Simulation summary

1. AlH3(N(CH3)3) adsorbed on Al-terminated Al3Ta(110) precovered with 5.7 I per nm², supercell area of 1.4 nm²: RPBE//rev-vdW-DF2 (remark: the same calculation in rev-vdW-DF2 missed its lab check on clean surfaces; the layer rearranges into a higher form than its reference, and a lower one may exist; an adsorbed state may be short-lived; it binds differently on the clean surface) adsorption energy relative to that on the clean surface (positive = destabilized) 0.48 eV
2. HCHO* on CH2CHCH2-precovered Ir(111), 2.9 CH2CHCH2 nm⁻², supercell area of 1.03 nm²: optB88-vdW//rev-vdW-DF2 (remark: the same calculation in rev-vdW-DF2 missed its lab check on clean surfaces; an adsorbed state may be short-lived) adsorption energy relative to that on the clean surface (positive = destabilized) 0.05 eV